Calculated properties

At the DFT-PBEsol level, Al6C3N2 (R-3m) shows a bulk modulus of 171 GPa.
According to DFT-PBEsol, Cs2La2TeSe3 (P3m1) has a bulk modulus of 32 GPa.
At the MACE-MPA-0 (machine-learned potential) level, HfCu₄Cd (#216) shows a bulk modulus of 125 GPa.
According to DFT-r2SCAN, CsLiZnTe₂ (#119) has a bulk modulus of 22 GPa.
At the DFT-PBEsol level, SnGe (P21) shows a bulk modulus of 47 GPa.
At the SevenNet-l3i5 (machine-learned potential) level, LaMnRuP₂ (#5) shows a bulk modulus of 89 GPa.
At the DFT-HSE06 level, InAl₃P₃As (#156) shows a bulk modulus of 81 GPa.
According to DFT-r2SCAN, BiAlCl₆ (#148) has a bulk modulus of 31 GPa.